Within r²SCAN, static, by perturbation theory, HBO2 (P1) is found to have a powder average of the second-order non-linear coefficient d at zero frequency of 1.14 pm/V and a largest static nonlinear optical coefficient d for parallel polarisations of 2.08 pm/V.
orthorhombic hydrogen silsesquioxane (Fdd2) was studied in r²SCAN, static, by perturbation theory, where its powder average of the second-order non-linear coefficient d at zero frequency equals 0.63 pm/V and its largest static nonlinear optical coefficient d for parallel polarisations equals 0.80 pm/V.
rhombohedral RbNbMoO6 (R3m) was studied in r²SCAN, static, by perturbation theory, where its powder average of the second-order non-linear coefficient d at zero frequency equals 26.14 pm/V and its largest static nonlinear optical coefficient d for parallel polarisations equals 34.88 pm/V.
Within r²SCAN, static, by perturbation theory, rhombohedral BST50 (R3m) is found to have a powder average of the second-order non-linear coefficient d at zero frequency of 12.85 pm/V and a largest static nonlinear optical coefficient d for parallel polarisations of 19.72 pm/V.
tetragonal LaAg2AlS4 (I-42m) was studied in r²SCAN, static, by perturbation theory, where its powder average of the second-order non-linear coefficient d at zero frequency equals 10.11 pm/V and its largest static nonlinear optical coefficient d for parallel polarisations equals 13.81 pm/V.
monoclinic CaBe(CO3)2 (C2) was studied in r²SCAN, static, by perturbation theory, where its powder average of the second-order non-linear coefficient d at zero frequency equals 1.60 pm/V and its largest static nonlinear optical coefficient d for parallel polarisations equals 2.47 pm/V.
hexagonal SrLuTcH6 (P6_3mc) was studied in r²SCAN, static, by perturbation theory, where its powder average of the second-order non-linear coefficient d at zero frequency equals 17.52 pm/V and its largest static nonlinear optical coefficient d for parallel polarisations equals 19.95 pm/V.
cubic rubidium borohydride (F-43m) was studied in r²SCAN, static, by perturbation theory, where its powder average of the second-order non-linear coefficient d at zero frequency equals 0.55 pm/V and its largest static nonlinear optical coefficient d for parallel polarisations equals 0.75 pm/V.
Y(CO3)F (P-62c) was studied in r²SCAN, static, by perturbation theory, where its powder average of the second-order non-linear coefficient d at zero frequency equals 0.51 pm/V and its largest static nonlinear optical coefficient d for parallel polarisations equals 0.74 pm/V.
Within r²SCAN, static, by perturbation theory, tetragonal Li2CaTiO4 (I-42m) is found to have a powder average of the second-order non-linear coefficient d at zero frequency of 4.04 pm/V and a largest static nonlinear optical coefficient d for parallel polarisations of 5.52 pm/V.
orthorhombic scandium oxyhydroxide (Pmn2_1) was studied in r²SCAN, static, by perturbation theory, where its powder average of the second-order non-linear coefficient d at zero frequency equals 3.25 pm/V and its largest static nonlinear optical coefficient d for parallel polarisations equals 5.14 pm/V.
orthorhombic RbVO2F2 (Amm2) was studied in r²SCAN, static, by perturbation theory, where its powder average of the second-order non-linear coefficient d at zero frequency equals 8.63 pm/V and its largest static nonlinear optical coefficient d for parallel polarisations equals 13.30 pm/V.
Within r²SCAN, static, by perturbation theory, orthorhombic Ge2ON2 (Cmc2_1) is found to have a powder average of the second-order non-linear coefficient d at zero frequency of 2.71 pm/V and a largest static nonlinear optical coefficient d for parallel polarisations of 5.62 pm/V.
Within r²SCAN, static, by perturbation theory, tetragonal Ga4GeS4 (I-4) is found to have a powder average of the second-order non-linear coefficient d at zero frequency of 27.31 pm/V and a largest static nonlinear optical coefficient d for parallel polarisations of 37.31 pm/V.
orthorhombic niobium dioxide bromide (Ama2) was studied in r²SCAN, static, by perturbation theory, where its powder average of the second-order non-linear coefficient d at zero frequency equals 14.92 pm/V and its largest static nonlinear optical coefficient d for parallel polarisations equals 32.85 pm/V.
Within r²SCAN, static, by perturbation theory, cubic lanthanum oxyfluoride (F-43m) is found to have a powder average of the second-order non-linear coefficient d at zero frequency of 5.93 pm/V and a largest static nonlinear optical coefficient d for parallel polarisations of 8.10 pm/V.
Within r²SCAN, static, by perturbation theory, wurtz-stannite Li2CdSiS4 is found to have a powder average of the second-order non-linear coefficient d at zero frequency of 3.77 pm/V and a largest static nonlinear optical coefficient d for parallel polarisations of 7.16 pm/V.
Within r²SCAN, static, by perturbation theory, rhombohedral TiP2S6 (R3) is found to have a powder average of the second-order non-linear coefficient d at zero frequency of 25.38 pm/V and a largest static nonlinear optical coefficient d for parallel polarisations of 36.81 pm/V.
Within r²SCAN, static, by perturbation theory, cubic Tl3SbS4 (I-43m) is found to have a powder average of the second-order non-linear coefficient d at zero frequency of 25.61 pm/V and a largest static nonlinear optical coefficient d for parallel polarisations of 34.99 pm/V.
rhombohedral Tl3(TeO3)F (R3) was studied in r²SCAN, static, by perturbation theory, where its powder average of the second-order non-linear coefficient d at zero frequency equals 9.53 pm/V and its largest static nonlinear optical coefficient d for parallel polarisations equals 22.29 pm/V.
triclinic Zn3Al2Sb2Te3 (P1) was studied in r²SCAN, static, by perturbation theory, where its powder average of the second-order non-linear coefficient d at zero frequency equals 62.97 pm/V and its largest static nonlinear optical coefficient d for parallel polarisations equals 89.60 pm/V.
triclinic LiHB2O4 (P1) was studied in r²SCAN, static, by perturbation theory, where its powder average of the second-order non-linear coefficient d at zero frequency equals 0.89 pm/V and its largest static nonlinear optical coefficient d for parallel polarisations equals 1.30 pm/V.
Within r²SCAN, static, by perturbation theory, KBe(CO3)F (P3) is found to have a powder average of the second-order non-linear coefficient d at zero frequency of 0.78 pm/V and a largest static nonlinear optical coefficient d for parallel polarisations of 1.12 pm/V.
Li2TlBi3F16 (P-4) was studied in r²SCAN, static, by perturbation theory, where its powder average of the second-order non-linear coefficient d at zero frequency equals 10.87 pm/V and its largest static nonlinear optical coefficient d for parallel polarisations equals 14.84 pm/V.
Within r²SCAN, static, by perturbation theory, cubic SrLuReH6 (F-43m) is found to have a powder average of the second-order non-linear coefficient d at zero frequency of 19.67 pm/V and a largest static nonlinear optical coefficient d for parallel polarisations of 26.88 pm/V.
Within r²SCAN, static, by perturbation theory, orthorhombic SnBrF (Ama2) is found to have a powder average of the second-order non-linear coefficient d at zero frequency of 8.20 pm/V and a largest static nonlinear optical coefficient d for parallel polarisations of 12.96 pm/V.
Within r²SCAN, static, by perturbation theory, Rb2NbOCl5 (I4mm) is found to have a powder average of the second-order non-linear coefficient d at zero frequency of 1.33 pm/V and a largest static nonlinear optical coefficient d for parallel polarisations of 3.21 pm/V.
cubic NaLuOsH6 (F-43m) was studied in r²SCAN, static, by perturbation theory, where its powder average of the second-order non-linear coefficient d at zero frequency equals 14.76 pm/V and its largest static nonlinear optical coefficient d for parallel polarisations equals 20.16 pm/V.
Ca2ScNbO6 (R3) was studied in r²SCAN, static, by perturbation theory, where its powder average of the second-order non-linear coefficient d at zero frequency equals 3.20 pm/V and its largest static nonlinear optical coefficient d for parallel polarisations equals 6.14 pm/V.
Within r²SCAN, static, by perturbation theory, alpha-quartz germania is found to have a powder average of the second-order non-linear coefficient d at zero frequency of 1.12 pm/V and a largest static nonlinear optical coefficient d for parallel polarisations of 1.63 pm/V.
orthorhombic CsRb2(BH4)3 (Imm2) was studied in r²SCAN, static, by perturbation theory, where its powder average of the second-order non-linear coefficient d at zero frequency equals 0.72 pm/V and its largest static nonlinear optical coefficient d for parallel polarisations equals 0.99 pm/V.
Within r²SCAN, static, by perturbation theory, tetragonal NaLi2VO4 (I-42m) is found to have a powder average of the second-order non-linear coefficient d at zero frequency of 2.38 pm/V and a largest static nonlinear optical coefficient d for parallel polarisations of 3.25 pm/V.